DFT results

r2SCAN meta-GGA run on ZrSnO4 (P21/c) finished: density = 6.064 g/cm^3, average nearest-neighbor distance ⟨dNN⟩ = 2.067 Å, length of lattice vector a = 5.809 Å, lattice constant b = 4.812 Å, lattice parameter c = 5.786 Å, conventional unit-cell parameter β = 112.0 °
PET-MAD-S 1.6 (machine-learned potential) run on MgHf2Sn (P4/mmm) (remark: without LO-TO splitting) finished: highest Γ-point phonon frequency = 271 1/cm
DFT (PBEsol) run on RhPtZnCd (Pmmm), lattice fixed to that of RhPtZnIn finished: intrinsic resistivity at 300 K = 8.3 μΩ cm
r2SCAN meta-GGA run on ZrScPd4Zn6 (I4mm) finished: cell volume per atom = 15.5 A^3/atom
r²SCAN+rVV10 run on ZrTiF4 (Pm) (remark: doubtful: it includes the strain energy of another functional's geometry) finished: formation energy referenced to the R3m phases of TiF2 and ZrF2 = 16.92 meV atom⁻¹
optB88-vdW run on HfCuGe (P-6m2) finished: cell volume per atom = 16.1 A^3/atom
GAM run on SrRu2O6 (P-31m), -1.6% equibiaxial strain in (10-10) finished: wavenumber of the lowest-lying optical phonon at the Brillouin zone centre (negative if imaginary) = 112.3 1/cm
DFT (PBEsol) run on Ca3CuAl3Si2 (P-62m) (remark: without LO-TO splitting) finished: highest Γ-point phonon frequency = 308 1/cm